First-principles data

Mg3Rh2CuIn3 [P-62m]
functional: PBEsol+DMFT
largest long-lived d-shell local moment in the paramagnetic state: 0.079 Bohr magnetons
largest instantaneous d-electron local moment: 1.091 Bohr magnetons
quasiparticle mass enhancement: 1.069

InGaAs2 [R3m]
functional: LDA
atomic volume: 24.9 Å³/atom